DFT results

[AM05] Al2AgCo (space group Fm-3m, No. 225): DOS near EF (about ±0.2 eV) = 0.570 states/eV per atom, ⟨vF⟩ = 5.273 10⁵ m/s